Calculations on the (011) surface of RbTiBr3 [P-1] (ending in RbBr over 2 Br, from the bulk band edges) with hybrid DFT (HSE06) yield an ionization potential of 4.24 eV.
Calculations on the (010) BGa₃N₄ surface [No. 8] (BGa3N4 termination above BGa3N4, from the bulk band edges) with DFT (r2SCAN) yield an ionization potential of 5.49 eV.
With hybrid DFT (HSE06), we obtain for the (01-12) BaMg₂O₈P₂ surface [No. 148] (O termination above Mg, O and O, from the bulk band edges) an ionization potential of 7.43 eV.
With hybrid DFT (HSE06), we obtain for the (311) Ba₂HfO₆Sn surface [No. 225] (a half-occupied layer of Sn termination above BaO₃, from the bulk band edges) an ionization potential of 6.46 eV.